## CuAl (C2/m), Cu randomly substituted for Al, 3.0 defects per 100 lattice sites, i.e. 6% of the Al sublattice
r2SCAN on PBEsol geometries results
density of states at the Fermi level: 0.21 states/(eV atom)

## RhSi (P213), randomly placed Si vacancies, 6.2 per 100 lattice sites, or 12% of the Si sites
DFT (PBEsol) results
density of states at the Fermi level: 0.51 states/(eV atom)

## hafnium monosilicide (Pnma), Si randomly substituted for Hf, 6.2 defects per 100 lattice sites, i.e. 12% of the Hf sublattice
LDA on PBEsol geometries results
remark: many defects may have changed form on relaxing; not fully relaxed
density of states at the Fermi level: 0.36 states/(eV atom)

## iron disilicide (P4/mmm), randomly distributed Fe vacancies, 6.2 defects per 100 lattice sites, i.e. 19% of the Fe sublattice
LDA on PBEsol geometries results
density of states at the Fermi level: 0.28 states/(eV atom)

## rhodium (Fm-3m), randomly distributed B interstitials, defect-to-lattice-site ratio 12.0:100
LDA on PBEsol geometries results
density of states at the Fermi level: 1.4 states/(eV atom)

## copper (Fm-3m), freestanding [110]-oriented nanowire, 1.57 nm in diameter,, periodic cell containing 43 atoms
PBEsol on rescaled r2SCAN geometries results
density of states at the Fermi level: 0.285 states/(eV atom)

## copper dialuminide (I4/mcm), freestanding 3.96 nm (110) film, atomic layers: 37, termination: Al on both faces, as-cut spacing to next Al layer: 1.35 Å
RPBE on rescaled r2SCAN geometries results
density of states at the Fermi level: 0.363 states/(eV atom)

## tungsten disilicide (I4/mmm), freestanding [100]-oriented nanowire, 1.65 nm in diameter,, 51 atoms/cell, cell formula W17Si34
PBEsol on rescaled r2SCAN geometries results
remark: functionals differ widely on its moments
density of states at the Fermi level: 0.574 states/(eV atom)